DFT results

Compound	Space group	Case	Method	Remark	Result
HgZnTe2	R3m	+3.6% biaxial strain in the (11-20) plane	Stillinger-Weber (force field)	without LO-TO splitting	highest optical phonon frequency at Γ 256 cm-1
Hf2ZrO6	No. 71	-	DFT-PBE	-	enthalpy of formation -3.4 eV per atom
Ba2SrSi6N2O12	P3	-	DFT-r2SCAN	-	calculated smallest valence-to-conduction band gap at the same k-point 5.584 eV
KLaZr2O6	No. 123	-	MACE-MPA-0 (machine-learned potential)	-	G_Hill 79.35 GPa; Young's modulus (Voigt–Reuss–Hill average) 205.0 GPa; single-crystal elastic constant C11 291.8 GPa; single-crystal elastic constant C12 82.66 GPa; single-crystal elastic constant C13 99.61 GPa; single-crystal elastic constant C33 334.3 GPa
Li2BiNbO6	No. 146	-	DFT-r2SCAN	-	average electron effective mass 0.71 m_e
B2 LuAu	Pm-3m	-3% biaxial strain in the (111) plane, other dimensions held	DFT (LDA)	-	density of electronic states g(E) within roughly 0.2 eV on either side of the Fermi level 0.489 states/eV per atom; average vF 7.064 10⁵ m/s
TiSiC2	No. 156	-3% uniaxial strain parallel to [0001]	DFT-PBE	-	calculated smallest valence-to-conduction band gap at the same k-point 1.407 eV
ZnCdO2	Cm	+2% biaxial strain in the (010) plane	DFT-PBE	-	unit-cell parameter a 12.80 Å; lattice parameter b 3.361 Å; unit-cell parameter c 6.165 Å; density 5.943 g/cm3; average nearest-neighbour interatomic distance 2.062 Å; shortest Zn–neighbor distance in the first coordination shell 1.985 Å
CoPdNiSi6	No. 44	-1.6% uniaxial strain parallel to [010]	SCAN	-	density of electronic states g(E) within roughly 0.2 eV on either side of the Fermi level 0.142 states/eV per atom
Fe9CoPt2	P2/m	-	EAM (force field)	-	V/N 12 Å^3/atom
Ruddlesden-Popper dibarium stannate	-	-1.2% equibiaxial strain in (001)	rigid-ion Morse (force field)	without LO-TO splitting	highest optical phonon frequency at Γ 724 cm-1
ScNbGe2	No. 31	-0.75% equibiaxial strain in (100)	DFT-PBE	-	E_strain 1.419 meV per atom; mean in-plane stress (negative in compression) -1.563 GPa
ordered Si0.375Ge0.625	No. 25	-1.5% equibiaxial strain in (100)	DFT-HSE06	-	calculated smallest valence-to-conduction band gap at the same k-point 0.992 eV
Cr3CoS4Br4	-	sheet	DFT-PBEsol	-	unit-cell parameter a 4.593 Å; lattice parameter b 6.890 Å; average nearest-neighbour interatomic distance 2.347 Å; height difference Δz between the highest and lowest atoms 5.567 Å; shortest Br–neighbor distance in the first coordination shell 2.407 Å; first-shell Br bond distance (max.) 2.488 Å
ordered CdS0.5Te0.5	No. 156	-	SCAN	-	V/N 30 Å^3/atom
Nb4TiCN4	R3m	at 7.5 GPa	r2SCAN+D3(BJ)-ATM	-	V/N 10 Å^3/atom
w-BN	P63mc	-1.5% biaxial strain in the (0001) plane	GFN1-xTB (tight binding)	-	E_strain 9.149 meV per atom; mean in-plane stress (negative in compression) -17.07 GPa
LuVCd	No. 107	fixed ScVCd cell	DFT-PBEsol	-	density of electronic states g(E) within roughly 0.2 eV on either side of the Fermi level 0.689 states/eV per atom; average vF 3.379 10⁵ m/s
Pb4SnSe5	R-3m	+1% biaxial strain in the (0001) plane	PET-OMAD-S (machine-learned potential)	-	V/N 28 Å^3/atom
Cu2FeO3	No. 7	-	PBE+U	-	V/N 11 Å^3/atom
NbTi2Si6	No. 21	+1.5% uniaxial strain parallel to [010]	PET-OMAD-S (machine-learned potential)	-	V/N 14 Å^3/atom
hcp yttrium	No. 194	-	DFT-r2SCAN	without LO-TO splitting	highest optical phonon frequency at Γ 159 cm-1
CaGe2O5	P-1	+3% uniaxial strain along [010]	DFT-PBE	doubtful	harmonic mean of the directional hole effective masses 3.027 m_e
HfSTe	-	sheet, -0.5% biaxial strain in its plane	DFT-HSE06	doubtful: so small a gap may close between the k-points	calculated energy gap 0.1 eV
LiSr2Ge3	No. 58	-1% uniaxial strain parallel to [010]	DFT-PBEsol	-	calculated energy gap 0.0 eV
WMo3Se2Te6	P3m1	+2.4% biaxial strain in the (0001) plane, other dimensions held	rVV10	-	E_strain 13.69 meV per atom; mean in-plane stress (negative in compression) 3.431 GPa
MnCo2Ni	No. 25	-	DFT-PBE	-	V/N 11 Å^3/atom
ZrMo3N4	No. 187	P3m1 chemical order, 6% hetero-pairs	r2SCAN+rVV10	-	enthalpy of formation -0.8 eV per atom
Mg2PBr	No. 156	-	PET-MAD-S 1.6 (machine-learned potential)	-	V/N 23 Å^3/atom
CdCl2	R-3m	-	r2SCAN+D3(BJ)-ATM	-	ε(0) 6
Mg2CdO3	C2/m	+1.5% biaxial strain in the (100) plane	PET-OMAD-S (machine-learned potential)	-	E_strain 3.691 meV per atom; mean in-plane stress (negative in compression) 3.584 GPa
Hf3C2	No. 194	-	DFT-r2SCAN	-	enthalpy of formation -0.9 eV per atom